Task: estimate the r2SCAN+rVV10 result for amorphous Si81La14Al5 oxynitride with 19% N (remark: a learned potential made the glass; this method failed its lab check; its conductivities tend to be low).
Answer: thermal conductivity at 300 K from Allen-Feldman theory 0.845 W m-1 K-1 and α(300 K) 0.443 mm²/s

Q: What does r2SCAN+rVV10 give for a-Si₀.₉₅Mg₀.₀₅O₁.₅₉₃N₀.₂₃₈ (remark: a learned potential made the glass; the cells have voids; this method failed its lab check; its conductivities tend to be low)?
A: The thermal conductivity at 300 K from Allen-Feldman theory is 0.975 W m-1 K-1 and the α(300 K) is 0.546 mm²/s.